Simulation summary

Calculations on a Mo atom (in CHCl3MoO2; bonded to 2 O and 3 Cl, and to O of the surface) of the adsorbed product of the step O-MoCl4* + HCOOH → O-MoCl3(O2CH)* + HCl (earlier: MoCl5 binds at O-H and loses Cl as HCl) on α-cristobalite SiO2(101) with 4.9 Q³ silanols/nm² (coverage 0.61 per nm²) with r2SCAN+rVV10 (remark: the product may have lower forms) yield a shortest Mo–O bond length of 2.09 angstrom, a longest Mo–O bond length of 2.22 angstrom, a shortest Mo–Cl bond length of 2.26 angstrom, a longest Mo–Cl bond length of 2.38 angstrom, an adsorbate–substrate bond distance d(Mo–O) of 1.79 angstrom and a height along the surface normal, measured from the adsorbate-free slab's topmost heavy atom of 1.4 angstrom.
With r2SCAN+rVV10, we obtain for a ferroelectric Pca2_1 ZrO2(111) film sandwiched between N-terminated WN(0001) electrodes under short-circuit conditions (6 cation planes thick, NiAs-type WN strained to fit the film, abrupt single-domain model, polarization counted from cubic fluorite, at the interface that the polarization points away from) (remark: not checked against measurements; an electrode reconstructed) an areal density of contacts between zirconium in the film and tungsten in the electrode of 4.4 per nm², a smallest interatomic separation between film-side Zr and electrode-side W of 3.75 angstrom and a ⟨d⟩ of Zr(film)–W(electrode) contacts of 3.84 angstrom.
Calculations on the gas-phase reaction Si(OCH3)3(CH2CH2CH3) + Si(CH3)(OSiH3)3 → Si(CH3)(OCH3)2(CH2CH2CH3) + Si(OCH3)(OSiH3)3 (second reactant: a molecular model of a methyl; surface modeled: a low-k organosilicate) with transition-state theory with Eckart tunneling on r2SCAN-D4//ωB97X-D3(BJ) (remark: not checked against measurements) yield a log10 rate constant (cm3 molecule-1 s-1, 100 °C, high-P limit) of -48.0, a log10 rate constant (cm3 molecule-1 s-1, 200 °C, high-P limit) of -41.8, a log10 rate constant (cm3 molecule-1 s-1, 300 °C, high-P limit) of -37.7 and a log10 rate constant (cm3 molecule-1 s-1, 400 °C, high-P limit) of -34.8.
Calculations on Al on Ti's site in rutile TiO2 (P42/mnm) (charge +1, spin 1, about Cs symmetry, nucleus: O with 2 Ti at 1.90 to 2.01 Å and 1 Al at 1.91 Å, 2.68 Å from the atom with the most spin) with DD-PBE0 on HSE06 geometries (remark: the sign means little, as η is near 1) yield a ¹⁷O C_Q of -1.80 MHz.